With r2SCAN+rVV10, we obtain for Sr2Ni2GeN in Immm a shear elastic modulus of 40 GPa and a modulus of elasticity of 104 GPa.
With DFT (r2SCAN), we obtain for the (011̄8) GaAlAsP surface in R3m a γ_surf of 0.87 J m-2.